Calculations on CaFeNiGe2 (No. 119) with DFT-r2SCAN yield a size of the Ge NMR quadrupolar coupling CQ of 35.1 MHz and a highest Ge NQR frequency of 5.69 MHz. With DFT-r2SCAN, we obtain for NaLaCu2P2 (No. 164) a ħω_p of 1.85 eV, an RMS Fermi velocity of 4.75 ×10⁵ m/s, a ρ·λ of 69.5 ×10⁻¹⁶ Ω m², a lowest free-carrier plasma energy of 1.40 eV, a maximum plasma frequency of 2.04 eV and a ρ × λ (best axis) of 58.4 ×10⁻¹⁶ Ω m². With DFT-r2SCAN, we obtain for GaAl2As3 (Cc) a mean Bader atomic volume of gallium of 16.5 Å³, a mean Bader atomic volume of aluminum of 7.4 Å³ and a mean Bader atomic volume of arsenic of 35.3 Å³. Calculations on Fe3CoRh12 (P4/mmm) with DFT-r2SCAN yield an electron occupation of the 3d subshell per iron atom of 6.4, a centre of gravity of the occupied Fe 3d states with respect to the Fermi energy of -3.66 eV, an electron occupation of the 3d subshell per cobalt atom of 7.5, a centre of gravity of the occupied Co 3d states with respect to the Fermi energy of -3.12 eV, an electron occupation of the 4d subshell per rhodium atom of 8.3 and a centre of gravity of the occupied Rh 4d states with respect to the Fermi energy of -2.90 eV.